## Sc2HfRu3 (space group P-3m1), Ni substituting for Ru (next to 1 Hf and 7 Sc), 1 in 18
BEEF-vdW results
DOS near EF (about ±0.4 eV): 0.584 states/eV per atom

## AlB2-type TiB2, substitutional Zn on the Ti site, 1-in-8 replacement
HSE06 results
DOS near EF (about ±0.4 eV): 0.129 states/eV per atom